First-principles data

According to PBEsol, Cd4Zn2SSe5 (P3m1) has a reciprocal of the direction-averaged inverse hole effective mass of 0.238 m_e, a G_VRH of 17.90 GPa, a Young's modulus (Voigt–Reuss–Hill average) of 48.54 GPa, an elastic tensor component C11 of 79.01 GPa and an elastic tensor component C12 of 44.62 GPa.

At the r2SCAN level, K4TlF5 (I4) (remark: doubtful) shows a reciprocal of the direction-averaged inverse hole effective mass of 1.214 m_e.

At the r2SCAN level, lithium thioindate (LiInS2) (P3m1) shows a reciprocal of the direction-averaged inverse hole effective mass of 0.681 m_e.

According to WC, lithium aluminum disulfide (LiAlS2) (P6_3/mmc) has a reciprocal of the direction-averaged inverse hole effective mass of 0.788 m_e.

According to HSE06+D3(BJ), Ga2TeSH2 (P1) has a reciprocal of the direction-averaged inverse hole effective mass of 2.600 m_e and a Γ-point frequency of the computational cell's topmost phonon branch of 4276 1/cm.

At the LDA level, InTl3H4S4 (P1) shows a reciprocal of the direction-averaged inverse hole effective mass of 1.170 m_e.

At the PBEsol level, Li3GaI4 (lithium gallium iodide) (I4/mmm) shows a reciprocal of the direction-averaged inverse hole effective mass of 0.215 m_e, a G_VRH of 12.90 GPa, a Young's modulus (Voigt–Reuss–Hill average) of 32.23 GPa, an elastic tensor component C11 of 46.42 GPa, an elastic tensor component C12 of 6.52 GPa and an elastic tensor component C13 of 9.70 GPa.

According to r2SCAN, Ca2MgVO4 (Cmmm) (remark: not the ground state; doubtful) has a reciprocal of the direction-averaged inverse hole effective mass of 4.481 m_e.

At the LDA level, Bi4Se4IBr2Cl (Cm) shows a reciprocal of the direction-averaged inverse hole effective mass of 3.277 m_e, a G_VRH of 11.67 GPa, a Young's modulus (Voigt–Reuss–Hill average) of 29.94 GPa, a Γ-point frequency of the computational cell's topmost phonon branch of 184.5 1/cm and a Poisson's ratio (Hill) of 0.282.

According to r2SCAN+D3(BJ), Hf3S4Se2 (Cm) has a reciprocal of the direction-averaged inverse hole effective mass of 0.345 m_e and a Γ-point frequency of the computational cell's topmost phonon branch of 323.6 1/cm.

At the r2SCAN level, CaSeO4 (I-4) (remark: doubtful) shows a reciprocal of the direction-averaged inverse hole effective mass of 7.370 m_e.

According to TASK, Zn2Cd3SeTe4 (R3m) has a reciprocal of the direction-averaged inverse hole effective mass of 0.314 m_e.

According to PBEsol, BaSnO2 (barium tin oxide) (Pmmn) has a reciprocal of the direction-averaged inverse hole effective mass of 1.660 m_e.

At the vdW-DF2 level, AuNCO (Cmcm) (remark: doubtful) shows a reciprocal of the direction-averaged inverse hole effective mass of 1.021 m_e.

At the optB88-vdW level, SnTiO3 (tin titanium oxide) (P2_1/m) shows a reciprocal of the direction-averaged inverse hole effective mass of 1.239 m_e.

At the LDA+SOC level, Cs2AgIrCl6 (cesium silver iridium chloride) (P-3m1) shows a reciprocal of the direction-averaged inverse hole effective mass of 4.518 m_e.

At the r2SCAN level, Ca2Sr6N4Se (R3m) (remark: doubtful) shows a reciprocal of the direction-averaged inverse hole effective mass of 0.862 m_e.

At the SCAN+rVV10 level, Ga3InS6 (gallium indium sulfide) (R3) shows a reciprocal of the direction-averaged inverse hole effective mass of 0.605 m_e.

At the rMGGAC level, YAgSe2 (yttrium silver selenide) (P3m1) shows a reciprocal of the direction-averaged inverse hole effective mass of 0.835 m_e.

At the r2SCAN level, Mg3Cd3S2Se4 (P3m1) shows a reciprocal of the direction-averaged inverse hole effective mass of 0.517 m_e.

According to PBEsol, BaCdOSe (P63mc) (remark: doubtful: two programs disagree under PBEsol) has a reciprocal of the direction-averaged inverse hole effective mass of 0.405 m_e.

According to r2SCAN, Ti3HfSi2C6 (P3m1) has a reciprocal of the direction-averaged inverse hole effective mass of 1.709 m_e.

At the mBJ level, BaZrSb2O8 (P-3m1) (remark: doubtful) shows a reciprocal of the direction-averaged inverse hole effective mass of 3.140 m_e.

At the HSE06 level, LaYV2O8 (lanthanum yttrium vanadium oxide) (I-4m2) (remark: doubtful) shows a reciprocal of the direction-averaged inverse hole effective mass of 4.148 m_e.

At the r2SCAN+rVV10+SOC level, In3ZnPTe2Se2 (P1) shows a reciprocal of the direction-averaged inverse hole effective mass of 0.213 m_e.

At the PBEsol level, SnBa3S4O (R3m) shows a reciprocal of the direction-averaged inverse hole effective mass of 0.945 m_e, a G_VRH of 12.35 GPa, a Young's modulus (Voigt–Reuss–Hill average) of 33.60 GPa, an elastic tensor component C11 of 70.10 GPa and an elastic tensor component C12 of 48.98 GPa.

According to LDA, ScGe2TaO6 (Amm2) has a reciprocal of the direction-averaged inverse hole effective mass of 0.774 m_e.

At the r2SCAN level, BeNa2GeS4 (I-4) shows a reciprocal of the direction-averaged inverse hole effective mass of 0.666 m_e and a Γ-point frequency of the computational cell's topmost phonon branch of 528.3 1/cm.

At the GFN1-xTB (tight binding) level, InB3N4 (P-43m) shows a reciprocal of the direction-averaged inverse hole effective mass of 1.077 m_e, a G_VRH of 123.5 GPa, a Young's modulus (Voigt–Reuss–Hill average) of 318.0 GPa, a Γ-point frequency of the computational cell's topmost phonon branch of 891.6 1/cm, a Poisson's ratio (Hill) of 0.287 and a Vickers hardness (empirical model) of 18.65 GPa.

According to WC, InLi2BS4 (I-4) (remark: doubtful) has a reciprocal of the direction-averaged inverse hole effective mass of 1.145 m_e.

According to PBEsol, AuAsO4 (I-4) (remark: doubtful: two programs disagree under PBEsol) has a reciprocal of the direction-averaged inverse hole effective mass of 3.426 m_e.

According to GFN1-xTB (tight binding), silver cadmium iodide (Ag2CdI4) (P-42m) has a reciprocal of the direction-averaged inverse hole effective mass of 0.967 m_e, a G_VRH of 6.04 GPa, a Young's modulus (Voigt–Reuss–Hill average) of 15.73 GPa, an elastic tensor component C11 of 17.71 GPa and an elastic tensor component C12 of 9.75 GPa.